Computed values

r2SCAN+rVV10 run on C14H12BrNO4 (C2) finished: calculated band gap Eg = 3.72 eV